Simulation summary

compound & case & functional & remark & unrelaxed trap level (0 → -1, initial-state geometry) above the valence band top of amorphous InGaZn$_{4}$O$_{7}$ [eV] & relaxation energy after the vertical transition from charge 0 to -1 [eV] & mass-weighted atomic displacement on charge capture or emission, ΔQ (0/-1) [amu^½ Å] \\
\hline
F_i near the a-Al$_{2}$O$_{3}$/a-InGaZn$_{4}$O$_{7}$ interface & host a-Al$_{2}$O$_{3}$, depth from interface 1: 5.3 Å, bonded neighbors: 2 Al at q = +1, 1 Al at q = -1 & HSE06 & one site in one model; a metastable level; the glass itself may hold the carrier; includes a wider rearrangement of the stack; its depth differs with its charge; this method missed its lab check; includes rebonding & 2.74 & 1.80 & 20.9 \\